crystal & symmetry & case & functional & result \\
\hline
Bi2Zr3 & R-3m & - & r2SCAN meta-GGA & cell volume per atom 26.0 Å^3/atom \\
PdTa2 & P4/nmm & +0.75% [001]/[100] shear strain & PET-OMAD-S (machine-learned potential) & elastic strain energy 0.254 meV/atom; σ_shear 0.625 GPa \\
AlHfTi6 & P-6m2 & +0.5% (0001) biaxial strain & DFT (PBEsol) & computed electronic band gap 0.00 eV \\
In3S2Se2 & C2/m & -1.5% (001) biaxial strain & DFT (PBEsol) & cell volume per atom 22.9 Å^3/atom \\